Calculated properties

GeSbGaTe4, sheet by r2SCAN => heat of formation -0.1 eV/atom
Ga3Al2P4Bi (R3m) by PBEsol => heat of formation -0.3 eV/atom
C16H10HgN4S4 (C2) by rVV10 => heat of formation 0.0 eV/atom
orthorhombic NbIrSi (Pnma, orthorhombic) by MS1 => heat of formation -0.8 eV/atom
orthorhombic SrCdH4F8 (F222, orthorhombic) by PBEsol => heat of formation -2.3 eV/atom
tetragonal MnAgIn2Te4 (I-42m, tetragonal) by HSE06 (remark: doubtful: it includes the strain energy of another functional's geometry) => heat of formation -0.4 eV/atom
hexagonal dicobalt germanide (P-62m, hexagonal) by PBEsol => heat of formation -0.1 eV/atom
ReSeTe (P63mc) by LDA (remark: doubtful: it includes the strain energy of another functional's geometry) => heat of formation 0.1 eV/atom
C16H12N8O2 (P-1) by LDA (remark: doubtful: it includes the strain energy of another functional's geometry) => heat of formation -0.1 eV/atom
monoclinic MgCd3SeTe3 (Cm, monoclinic) by PET-OMAD-S+D3(BJ) (machine-learned potential) => heat of formation -0.4 eV/atom
ZrIr6Al (P4/mmm) by r²SCAN+SOC => heat of formation -0.6 eV/atom
NiPtSn8 (C222) by r2SCAN => heat of formation -0.1 eV/atom
orthorhombic Ni2AgIr4 (Imm2, orthorhombic) by PBEsol => heat of formation 0.1 eV/atom
cubic Mn3Sn (Pm-3n, cubic) by HSE06 (remark: not the ground state) => heat of formation 0.0 eV/atom
hexagonal Ti3Rh2In3 (P-62m, hexagonal) by WC (remark: doubtful: it includes the strain energy of another functional's geometry) => heat of formation -0.5 eV/atom
Ca4AsS2Cl (I4/mmm) by LDA (remark: doubtful: it includes the strain energy of another functional's geometry) => heat of formation -2.1 eV/atom
orthorhombic CoCu (Amm2, orthorhombic) by r2SCAN (remark: doubtful: it includes the strain energy of another functional's geometry) => heat of formation 0.1 eV/atom
MnPt2Sn (Fm-3m) by LDA => heat of formation -0.2 eV/atom
orthorhombic CaB2S4 (Cccm, orthorhombic) by PBEsol => heat of formation -1.0 eV/atom
cubic RbNa2Bi (Fm-3m, cubic) by vdW-DF-cx (remark: doubtful: it includes the strain energy of another functional's geometry) => heat of formation -0.4 eV/atom
trigonal Zn6SSeTe4 (P3m1, trigonal) by PBEsol => heat of formation -0.5 eV/atom
rhombohedral LiScZr2O6 (R3, rhombohedral) by vdW-DF => heat of formation -3.5 eV/atom
Ti5NbIr6 (Immm) by HSE06 => heat of formation -1.0 eV/atom
monoclinic Zn7S5Se2 (C2/m, monoclinic) by PBEsol => heat of formation -0.5 eV/atom